{"compound": "Ti8C5", "space_group": "R-3m, no. 166", "system": "neutral hydrogen at an interstitial site (H_i), 26-atom supercell, referenced to the pure elements", "method": "PBEsol", "remark": "doubtful: it includes the strain energy of another functional's geometry", "E_f [eV]": -1.3}
{"compound": "stishovite (SiO2)", "space_group": "P42/mnm, no. 136", "system": "neutral silicon vacancy (V_Si), Si-rich environment, 24 atoms per supercell", "method": "WC", "remark": "doubtful: it includes the strain energy of another functional's geometry", "E_f [eV]": 13.8}
{"compound": "Ba3ZrSnO7", "space_group": "I4mm, no. 107", "system": "neutral barium vacancy (V_Ba) (site 1 of 3), 24-atom supercell, referenced to the pure elements", "method": "PBEsol", "E_f [eV]": 9.0}
{"compound": "HfZrCN", "space_group": "R3m, no. 160", "system": "neutral native carbon interstitial (C_i), 28-atom supercell, referenced to the pure elements", "method": "PET-OMAD-S (machine-learned potential)", "E_f [eV]": 4.2}
{"compound": "TaWMo2N4", "space_group": "P3m1, no. 156", "system": "neutral nitrogen vacancy (V_N) (next to 1 Mo and 3 W), 32-atom supercell, referenced to the pure elements", "method": "PBE", "remark": "doubtful: it includes the strain energy of another functional's geometry", "E_f [eV]": 1.0}
{"compound": "In2Ga2AlP5", "space_group": "Cm", "system": "neutral Ga vacancy (site 1 of 2), 30-atom cell, from the pure elements", "method": "PBEsol", "remark": "doubtful", "E_f [eV]": 4.2}
{"compound": "Fe6PtNi", "space_group": "P4/mmm, no. 123", "system": "neutral nickel vacancy (V_Ni), 32-atom supercell, referenced to the pure elements", "method": "SevenNet-l3i5 (machine-learned potential)", "remark": "doubtful: it relaxed to a cell whose proportions differ from the given one's by over 8%", "E_f [eV]": 1.7}
{"compound": "Nb6AsP5", "space_group": "C2", "system": "neutral Nb vacancy (site 1 of 4), 36-atom cell, from the pure elements", "method": "PBE", "remark": "doubtful", "E_f [eV]": 4.5}
{"compound": "Mg4AlSb", "space_group": "R-3m, no. 166", "system": "neutral native magnesium interstitial (Mg_i), 24-atom supercell, referenced to the pure elements", "method": "BLYP", "E_f [eV]": 0.9}
{"compound": "BeZnSe2", "space_group": "P3m1", "system": "neutral Zn vacancy, 36-atom cell, from the pure elements", "method": "PET-OMat-S (machine-learned potential)", "E_f [eV]": 2.7}
{"compound": "ordered HfSnS3.5Te0.5", "space_group": "Cm, no. 8", "system": "neutral native tellurium interstitial (Te_i), 24-atom supercell, referenced to the pure elements", "method": "PET-OMat-S (machine-learned potential)", "E_f [eV]": 0.8}
{"compound": "Si4C3Ge", "space_group": "I-42m", "system": "neutral C-on-Si antisite, 32-atom cell, from the pure elements", "method": "PBE", "E_f [eV]": 3.2}